According to vdW-DF-C09, rhombohedral Ag5Al2(10-11) surface (space group R-3m, no. 166) (thickness t = 12.5 Å) has a theoretical band-gap energy of 0.00 eV.
At the r²SCAN+D3(BJ)-ATM+SOC level, a sheet of Ag2RhCl6 (space group R-3) (2 layers) shows a theoretical band-gap energy of 0.00 eV.
According to DFT-HSE06, the (010) surface of Pt3In2Sb (space group Cmcm) (7.1 Å film) has a theoretical band-gap energy of 0.00 eV.
At the MS-PBEl level, Zr3Rh2PdIn3 (space group P-62m) shows a theoretical band-gap energy of 0.00 eV.
At the DFT-PBEsol level, Fe3Pt2Pd (space group P2/m) shows a theoretical band-gap energy of 0.00 eV.
At the HSE12s level, tetragonal Pd3CuIn2(110) surface (space group P4/mmm, no. 123) (thickness t = 6.9 Å) shows a theoretical band-gap energy of 0.00 eV.
According to PBEsol+DMFT, V2Pd3Au3 (space group Fmmm) has a theoretical band-gap energy of 0.00 eV.
According to r²SCAN+SOC, the (001) surface of LiLaGe2 (space group Pnma) (16.2 Å film) has a theoretical band-gap energy of 0.00 eV.